Calculations on the reaction [C2F3O2]* + Mo(CO)6 → [C2F3O2]Mo(CO)5* + CO at a full inhibitor layer of CF3COOH (bound by CF3COOH + OH* → C2O2F3* + H2O; 3.4 per nm²) on amorphous SiO₂ surface bearing 4.1 OH groups per nm² (simulation cell cross-section 1.45 nm²) with r²SCAN+rVV10 (remark: an unconfirmed saddle; one patch of a glass that a learned potential made; the slab has a lower form) yield a reacting Mo-O distance at the transition state of 2.64 Å and a reacting Mo-C distance at the transition state of 3.08 Å. Calculations on shear displacement of 1/3[-12-10] across the (10-10) slip plane in SiC (silicon carbide) [P6₃mc, hexagonal] (interplanar spacing 1.78 Å at the slip plane) with r2SCAN meta-GGA (remark: not checked against measurements) yield a unstable stacking fault energy (relaxed only along the normal) of 4264 mJ/m², a fraction of the slip at the energy's maximum (relaxed only along the normal) of 0.5 and a greatest restoring stress (relaxed only along the normal) of 45.34 GPa. Calculations on interstitial H near the interface of SiO2 on Si0.75Ge0.25(110) strained to Si (0.1 Å into the Si0.75Ge0.25 from interface 2, bonded to 2 Si at charge +1, bonded to 1 Si at charge -1) with HSE06 hybrid DFT (remark: one site in one model; this method missed its lab check) yield an isotropic Si-29 hyperfine coupling of the atom with the most spin (charge state 0) of -266.4 MHz. With ωB97M-V/SMD//B3LYP-D4, we obtain for the aqueous cleavage of the Si-O bond of Si(OH)3-OSi(OH)3 (a cluster model of SiO2) by HF (3 further explicit waters, etchant at 1 mol/L, associative path) (remark: this method missed its lab check) an electronic energy of the product complex relative to the separated reactants of -65.8 kJ/mol. With r²SCAN-D4/SMD//B3LYP-D4 with no outer waters and a literature proton hydration energy, we obtain for the aqueous half-reaction [Cr(OH)2(H2O)4]⁺ + e⁻ ⇌ [Cr(OH)2(H2O)3] + H2O (remark: the same calculation in ωB97M-V/SMD missed its lab check; the method's mean absolute error on like measurements is 0.26 V) a standard reduction potential vs SHE of -1.27 V. With r²SCAN+rVV10, we obtain for the reaction OH* + AcOH → OAc* + H2O (AcOH = acetic acid) on amorphous TiO₂ surface bearing 4.1 OH groups per nm² (simulation cell cross-section 1.46 nm²) (remark: one patch of a glass that a learned potential made) a H-O distance at the transition state (a bond that the reaction forms) of 1.12 Å, a Ti-O distance at the transition state (a bond that the reaction forms) of 3.07 Å, a O-H distance at the transition state (a bond that the reaction breaks) of 1.32 Å, a Ti-O distance at the transition state (a bond that the reaction breaks) of 2.03 Å, a lower bound on the transition state's imaginary frequency of 153 cm-1 and a zero-point correction to the transition-state energy (relative to the separated reactants) of -0.01 eV. Calculations on the Sb_Zn defect in wurtzite zinc(II) oxide (+1 charge state, 1 × 10²⁰ defects per cm³, excluding scattering by free carriers, isotropic average) with HSE06 (partly with r²SCAN force constants) + T-matrix and Boltzmann transport (remark: the same calculation in r2SCAN missed its lab check on dopants that give free carriers; the defect's scattering is probably a little low) yield a lattice thermal conductivity at 300 K (free paths limited by boundaries to 20 nm) of 8.41 W/(m K), a lattice thermal conductivity at 300 K (free paths limited by boundaries to 100 nm) of 13.3 W/(m K) and a lattice thermal conductivity at 300 K (free paths limited by boundaries to 1000 nm) of 17.6 W/(m K). Calculations on Sc-doped Σ5 (310)[001] symmetric tilt grain boundary of bcc Mo (0.78 nm² per solute atom) with r2SCAN meta-GGA (remark: only its sign was checked against measurements) yield a Rice-Wang change in the work of separation per solute atom (negative if embrittling) (solute at its most stable site on either fracture surface) of -1.37 eV and a change in the work of separation per area (solute at its most stable site on either fracture surface) of -0.28 J/m². With HSE06 on r²SCAN geometries, we obtain for an In atom (bonded to 6 O; 3.23 Å from the defect) at interstitial H (charge -1; as H on metal; nearest metals In at 1.9 Å, In at 2.0 Å, In at 2.2 Å, In at 3.2 Å and Zn at 3.3 Å) in amorphous In-Zn oxide (In:Zn = 5:1) (remark: such values missed their lab check, which had only other elements; a learned potential made the glass; usually not the lowest form at this charge) a quadrupole coupling C_Q of ¹¹⁵In of -346 MHz. With HSE06 on r²SCAN geometries, we obtain for an O atom (bonded to 2 Ga and 1 Zn; 3.68 Å from the defect) at an O vacancy holding one H (charge +1; as H on metal; the missing O was bonded to 2 Ga and 1 Zn; nearest metals Ga at 1.8 Å, Zn at 2.0 Å, Ga at 2.5 Å, Zn at 3.1 Å and Ga at 3.3 Å) in amorphous Ga-Zn oxide (Ga:Zn = 2:1) (remark: such values missed their lab check; a learned potential made the glass) a quadrupole coupling C_Q of ¹⁷O of 5.21 MHz. Calculations on the reaction Co(CO)* → Co* + CO* on Si-terminated CoSi2(111) precovered with 2.7 Co per nm² (1.12 nm² cell) with optB88-vdW//rev-vdW-DF2 (remark: the same calculation in rev-vdW-DF2 missed its lab check on clean surfaces' barriers; the program warned about an electronic state; only an estimate, as no saddle converged) yield a reverse activation barrier from the separately adsorbed products of 1.20 eV. With PBE0-D3(BJ)//ωB97X-D3(BJ), we obtain for the gas-phase reaction MoO2Br2 + Si(NH2)(OSiH3)3 → MoO2(NH2)Br + SiBr(OSiH3)3 (second reactant: a molecular model of an amino group on oxide; surface modeled: silicon oxynitride) (remark: not checked against measurements) a reaction enthalpy at 298 K of 18.1 kJ/mol.